[r2SCAN+rVV10] KNd2NbO6 in P21/c: energy of formation = -3.20 eV per atom
[r2SCAN+rVV10] Mn15VSr8Sb16 in Cm: energy of formation = -0.65 eV per atom
[r2SCAN+rVV10] kesterite Ag2ZnGeS4 in I-4: energy of formation = -0.47 eV per atom [experiment: Ag2ZnGeS4 (phase not stated): formation enthalpy = -449.2 kJ/mol (298 K)]
[r2SCAN+rVV10] TaK3S4 in Pnma: energy of formation = -1.48 eV per atom
[r2SCAN] AgCu4 in P4/nmm: energy of formation = 0.05 eV per atom
[r2SCAN] NiSbTe in P2_13: energy of formation = -0.20 eV per atom
[r2SCAN] La4SrON4 in I4/m: energy of formation = -1.81 eV per atom
[r2SCAN] CuAl2S4 in Fd-3m: energy of formation = -0.96 eV per atom
[r2SCAN] Ba2Sb2O5 in Pnma: energy of formation = -2.28 eV per atom
[r2SCAN] RuZnO4 in P2/c: energy of formation = -1.12 eV per atom
[r2SCAN] OsWV2 in Fm-3m: energy of formation = -0.30 eV per atom
[r2SCANh] Zr8AlBi15O40 in P1: energy of formation = -2.20 eV per atom
[r2SCAN+rVV10] SnZnTl2Te4 in I-42m: energy of formation = -0.37 eV per atom
[PBEsol] Cu2YTe3 in C2/m: energy of formation = -0.58 eV per atom
[r2SCAN] Ag9Cu in C2/m: energy of formation = 0.04 eV per atom
[r2SCAN+rVV10] skippenite (Bi2TeSe2): energy of formation = -0.35 eV per atom [experiment: formation enthalpy = -128 kJ/mol]
[r2SCAN] SrIrAl4Si2 in P4/mmm: energy of formation = -0.61 eV per atom
[HSEsol] InSc7Ag8Cs16Br48 in Fm-3m: energy of formation = -1.65 eV per atom
[HSE06] In17AlMo3O36 in P1: energy of formation = -1.71 eV per atom
[r2SCAN+rVV10] Ag7Ba8RbTe8F8 in I-4m2, without spin polarization: energy of formation = -2.21 eV per atom
[r2SCAN+rVV10] SnPb3O5 in P2_1: energy of formation = -1.38 eV per atom
[r2SCAN+rVV10] Ca2AlNbO6 in Fm-3m: energy of formation = -3.30 eV per atom
[r2SCAN+rVV10] FeLa3Br3 in P2_1/m: energy of formation = -1.31 eV per atom
[r2SCAN] CaB2C6 in Amm2: energy of formation = -0.20 eV per atom